DFT results

[mBEEF] ordered Ti1.5Hf1.5V (space group Immm, no. 71): density of states within about 0.2 eV of the Fermi energy = 1.838 states/eV per atom
[DFT-LDA] HfV5 (space group P2/m, no. 10), same cell size and shape as TiV5: density of states within about 0.2 eV of the Fermi energy = 1.635 states/eV per atom
[r2SCAN meta-GGA] HfCuIn (space group P-62m, no. 189): density of states within about 0.2 eV of the Fermi energy = 0.303 states/eV per atom
[r2SCAN meta-GGA] BaLaTi2N5 (space group P4/mmm): density of states within about 0.2 eV of the Fermi energy = 0.587 states/eV per atom
[DFT-LDA] Mo3Au2 (space group I4/mmm, no. 139), same cell size and shape as Nb3Au2: density of states within about 0.2 eV of the Fermi energy = 0.724 states/eV per atom
[HSE06 hybrid DFT] SrAg3Al2 (space group P6/mmm, no. 191), ε_[0001] = +1.5%, uniaxial: density of states within about 0.2 eV of the Fermi energy = 0.357 states/eV per atom, energy difference ΔE with respect to the unstrained lattice = 1.961 meV per atom, uniaxial stress σ (positive in tension) = 2.054 GPa
[vdW-DF-cx] Mn2Ir3Zn (space group P4/mmm, no. 123) (remark: not the ground state): density of states within about 0.2 eV of the Fermi energy = 0.894 states/eV per atom, spin polarization ratio near the Fermi energy = 8.35 %, maximum local spin moment = 0.689 μB
[mBEEF] Mn2Ge (space group P63/mmc): density of states within about 0.2 eV of the Fermi energy = 0.521 states/eV per atom, spin polarization ratio near the Fermi energy = -25.62 %, maximum local spin moment = 3.363 μB
[rMS-RPBEl] CoCu3Al4 (space group P4/mmm, no. 123): density of states within about 0.2 eV of the Fermi energy = 0.225 states/eV per atom, spin polarization ratio near the Fermi energy = 10.77 %, maximum local spin moment = 0.738 μB
[DFT (PBEsol)] InGa2AlP2N2 (space group P2, no. 3), +2% [010] uniaxial strain, lateral dimensions fixed: density of states within about 0.2 eV of the Fermi energy = 0.098 states/eV per atom, energy difference ΔE with respect to the unstrained lattice = 2.938 meV per atom, uniaxial stress σ (positive in tension) = 2.918 GPa
[HSE06 hybrid DFT] V7Cr (space group I4/mmm, no. 139): density of states within about 0.2 eV of the Fermi energy = 1.177 states/eV per atom
[HSEsol] MgLaIrGe2 (space group I-4m2, no. 119), ε_[001] = +1.2%, uniaxial: density of states within about 0.2 eV of the Fermi energy = 0.306 states/eV per atom, energy difference ΔE with respect to the unstrained lattice = 1.435 meV per atom, uniaxial stress σ (positive in tension) = 1.921 GPa
[r2SCAN meta-GGA] CrTiH5 (space group Immm): density of states within about 0.2 eV of the Fermi energy = 0.237 states/eV per atom
[r2SCAN meta-GGA] ScTe (scandium monotelluride) (space group P6_3/mmc, no. 194), under biaxial strain of +1.5% in the (10-10) plane: density of states within about 0.2 eV of the Fermi energy = 0.606 states/eV per atom, energy difference ΔE with respect to the unstrained lattice = 3.659 meV per atom, average of the two in-plane principal stresses (tension taken as positive) = 1.558 GPa
[rev-vdW-DF2] SnVMoS6 (space group P3m1): density of states within about 0.2 eV of the Fermi energy = 0.326 states/eV per atom, spin polarization ratio near the Fermi energy = 39.52 %, maximum local spin moment = 1.075 μB
[DFT (PBEsol)] Mn4CoPtNi4 (space group P4/m, no. 83), +3% biaxial strain parallel to (001), zero out-of-plane strain (remark: not the ground state): density of states within about 0.2 eV of the Fermi energy = 1.011 states/eV per atom, spin polarization ratio near the Fermi energy = 15.29 %, maximum local spin moment = 3.227 μB, energy difference ΔE with respect to the unstrained lattice = 21.49 meV per atom, average of the two in-plane principal stresses (tension taken as positive) = 8.961 GPa
[MS-PBEl] Hf2TaS2Se4 (space group P3m1): density of states within about 0.2 eV of the Fermi energy = 0.293 states/eV per atom
[optB86b-vdW] Nb2Pd (space group P4/nmm, no. 129): density of states within about 0.2 eV of the Fermi energy = 0.851 states/eV per atom
[DFT (PBEsol)] Au3Ni4In2 (space group C2/m, no. 12), under biaxial strain of -1% in the (001) plane: density of states within about 0.2 eV of the Fermi energy = 0.483 states/eV per atom, energy difference ΔE with respect to the unstrained lattice = 2.309 meV per atom, average of the two in-plane principal stresses (tension taken as positive) = -2.659 GPa
[rSCAN] Pb2NbTaO6 (space group P4/mmm, no. 123), at a pressure of 12 GPa: density of states within about 0.2 eV of the Fermi energy = 0.392 states/eV per atom
[DFT (PBEsol)] CaLa3Te4 (space group Cmmm), on the lattice of SrLa3Te4: density of states within about 0.2 eV of the Fermi energy = 0.593 states/eV per atom
[LAK] Ge2Si5C (space group P3m1, no. 156), at a pressure of 6 GPa: density of states within about 0.2 eV of the Fermi energy = 0.064 states/eV per atom
[HSE06 hybrid DFT] A15 elemental tantalum: density of states within about 0.2 eV of the Fermi energy = 0.332 states/eV per atom
[HSE06 hybrid DFT] NiBiNO (space group P4/nmm, no. 129): density of states within about 0.2 eV of the Fermi energy = 0.110 states/eV per atom
[HSEsol] YIrGe2 (space group Cmcm): density of states within about 0.2 eV of the Fermi energy = 0.335 states/eV per atom
[DFT (PBEsol)] Ag2CuRu2 (space group I4/mmm, no. 139): density of states within about 0.2 eV of the Fermi energy = 0.705 states/eV per atom, Hill-averaged shear modulus GH = 81.79 GPa, VRH Young's modulus = 213.1 GPa, elastic stiffness c11 = 340.5 GPa, elastic stiffness c12 = 85.44 GPa, elastic stiffness c13 = 141.2 GPa
[DFT-LDA] B1 cadmium monoxide, ε_[001] = -1.5%, uniaxial: density of states within about 0.2 eV of the Fermi energy = 0.180 states/eV per atom, average Fermi velocity = 2.277 10⁵ m/s, energy difference ΔE with respect to the unstrained lattice = 1.692 meV per atom, uniaxial stress σ (positive in tension) = -3.011 GPa
[DFT (PBEsol)] V3Ta5 (space group P4/mmm, no. 123), under biaxial strain of -1% in the (001) plane: density of states within about 0.2 eV of the Fermi energy = 1.551 states/eV per atom, average of the two in-plane principal stresses (tension taken as positive) = -3.023 GPa
[HSE06 hybrid DFT] TiSe2 (titanium(IV) selenide) (space group P4_2/mnm, no. 136): density of states within about 0.2 eV of the Fermi energy = 0.053 states/eV per atom
[DFT (PBEsol)] TaFeGa5 (space group P4/mmm, no. 123), under biaxial strain of -0.75% in the (001) plane (remark: doubtful: the k-mesh, or the interpolation on it, may be too coarse): density of states within about 0.2 eV of the Fermi energy = 0.493 states/eV per atom
[AM05] InGeBi (space group Cm, no. 8), same cell size and shape as InGeSb: density of states within about 0.2 eV of the Fermi energy = 0.396 states/eV per atom
[DFT-LDA] CoAl6Ge2 (space group P-6): density of states within about 0.2 eV of the Fermi energy = 0.312 states/eV per atom